Simulation summary

calcium zirconium oxide in R-3
functional: MS-PBEl
enthalpy of formation: -3.29 eV/atom
measured: CaZrO3 (perovskite, Pnma): formation enthalpy = -1766.9 kJ/mol, or -3.6625 eV/atom (298.15 K)

silicon dioxide in C222<sub>1</sub>
functional: DFT-r2SCAN
enthalpy of formation: -3.01 eV/atom
measured: SiO2 (alpha quartz, P3121): formation enthalpy = -910.94 kJ/mol

TlScS<sub>2</sub> in P6<sub>3</sub>/mmc
functional: PET-OMAD-S+D3(BJ) (machine-learned potential)
enthalpy of formation: -1.52 eV/atom

CaRhNi in Imma
functional: DFT-HSE06
remark: doubtful: it includes the strain energy of another functional's geometry
enthalpy of formation: -0.30 eV/atom

TaSnPtS<sub>6</sub> in Cm
functional: DFT-HSE06
remark: doubtful: it includes the strain energy of another functional's geometry
enthalpy of formation: -0.60 eV/atom

Cd<sub>6</sub>S<sub>4</sub>TeSe in Cm
functional: DFT-PBEsol
enthalpy of formation: -0.58 eV/atom

PtGaGe in F-43m
functional: PET-OMat-S (machine-learned potential)
enthalpy of formation: -0.47 eV/atom

AlH3 in R-3c
functional: RPA@r²SCAN
enthalpy of formation: -0.09 eV/atom
measured: formation enthalpy = -2.73 kcal/mol (298 K)

ordered Mg<sub>0.5</sub>Cd<sub>0.25</sub>Hg<sub>0.25</sub>Se in Pm
functional: DFT (LDA)
enthalpy of formation: -0.66 eV/atom

LiTiPtAl in F-43m
functional: DFT-r2SCAN
enthalpy of formation: -0.94 eV/atom

BaCaF4 in I41/amd
functional: DFT (LDA)
enthalpy of formation: -4.41 eV/atom

Ge<sub>2</sub>S<sub>3</sub> in C2/m
functional: TM
remark: doubtful: it includes the strain energy of another functional's geometry
enthalpy of formation: -0.32 eV/atom

Na<sub>2</sub>GeCl<sub>4</sub> in Cmmm
functional: DFT-r2SCAN
enthalpy of formation: -1.56 eV/atom

GaAl<sub>2</sub>P<sub>2</sub>As in I-4m2
functional: rSCAN
enthalpy of formation: -0.64 eV/atom

FeTaF6 in Fm-3m
functional: mBEEF
remark: doubtful: it includes the strain energy of another functional's geometry
enthalpy of formation: -2.83 eV/atom

ordered In<sub>0.75</sub>Ga<sub>0.25</sub>Sb in I-42m
functional: DFT-r2SCAN
enthalpy of formation: -0.24 eV/atom